{"compound": "CuNa2O2", "space_group": "Immm", "method": "hybrid DFT (HSE06)", "magnitude of the largest Cu magnetic moment within atomic spheres [μB]": 0.68, "magnitude of the largest O magnetic moment within atomic spheres [μB]": 0.17}
{"compound": "α-Mn2GeO4", "method": "hybrid DFT (HSE06)", "magnitude of the largest Mn magnetic moment within atomic spheres [μB]": 4.27}